Simulation summary

AlIn3P4 (Cm)
functional: DFT-LDA
remark: doubtful: it includes the strain energy of another functional's geometry
energy of mixing from InP and AlP in the P63mc structure: 12.64 meV/atom